Calculated properties

Q: What does r2SCAN+U and HSE06 give for NbVF6 (P-1)?
A: The ε_s is 5.4.

Task: estimate the DFT-r2SCAN result for BaHfV₂O₈ (P3̄m1).
Answer: ε_s 17.7

Q: What does DFT-r2SCAN give for MgBe₂S₃ (Cc)?
A: The ε_s is 7.3.

Task: estimate the DFT-r2SCAN result for LSO (Lu₂SiO₅).
Answer: ε_s 10.8

Task: estimate the DFT-r2SCAN result for Sm₂OS₂ (P2₁/c).
Answer: ε_s 16.6

Task: estimate the DFT-r2SCAN result for ordered Sr₀.₇₅Ca₀.₂₅SnO₃ (Pm).
Answer: ε_s 16.1

Q: What does PBEsol+U give for CaCu₂O₃ (Pmmn)?
A: The ε_s is 14.0.

Task: estimate the DFT-r2SCAN result for Sr₃BCNCl₂ (Pnma).
Answer: ε_s 9.7

Task: estimate the r2SCAN and r2SCAN+rVV10 result for CsI₂Br (Pnma).
Answer: ε_s 7.2

Q: What does r2SCAN and r2SCAN+rVV10 give for Sr₂Mg₂As₃ (C2/m)?
A: The ε_s is 14.7.

Q: What does r2SCAN+U and HSE06 give for AgCuFe₂O₄ (P6̄m2)?
A: The ε_s is 13.5.

Task: estimate the DFT-r2SCAN result for Sr₃SmRhO₆ (R3̄c).
Answer: ε_s 14.1

Q: What does r2SCAN and r2SCAN+rVV10 give for tetradymite (Bi2Te2S) (R-3m)?
A: The ε_s is 60.0.

Task: estimate the DFT-r2SCAN result for BaMg2V2O8 (R-3).
Answer: ε_s 10.4

Q: What does DFT-r2SCAN give for Cs2Al2Sb2O7 (P-3m1)?
A: The ε_s is 6.6.

Task: estimate the DFT-r2SCAN result for BeCdSn₂P₄ (I4̄).
Answer: ε_s 12.7

Task: estimate the DFT-r2SCAN result for Sr₆CaZr(BO₃)₆ (R3̄).
Answer: ε_s 11.9

Task: estimate the r2SCAN and r2SCAN+rVV10 result for YAgTe2 (P-421m).
Answer: ε_s 17.2

Task: estimate the DFT-r2SCAN result for Sr₂MgTeO₆ (C2/m).
Answer: ε_s 14.4

Q: What does r2SCAN and r2SCAN+rVV10 give for Ba2GeSe2S2 (P21/m)?
A: The ε_s is 11.4.

Task: estimate the DFT-r2SCAN result for Ba₂ZnF₆ (I4/mmm).
Answer: ε_s 15.5

In experiments on Sb2O5 (phase not stated), the static permittivity is 20 (anodic passive film on the metal).
Q: What does DFT-r2SCAN give for Sb₂O₅ (C2/c)?
A: The ε_s is 13.2.

Task: estimate the r2SCAN+U+rVV10 and HSE06 result for Co(H₃PO₄)₂(H₂PO₄)₂ (P1̄).
Answer: ε_s 4.9

Task: estimate the DFT-r2SCAN result for Li2PdO2 (Immm).
Answer: ε_s 10.5